ordered Ta<sub>2.5</sub>Nb<sub>0.5</sub>Rh (P-4m2), Ti<sub>Nb</sub> defect, 1 in 4; HISS; DOS near E<sub>F</sub> (about ±0.4 eV) 0.375 states/eV per atom